Simulation summary

cubic Hf1 S1 Se1 (#216) by r²SCAN+rVV10 -> formation energy -1.7 eV/atom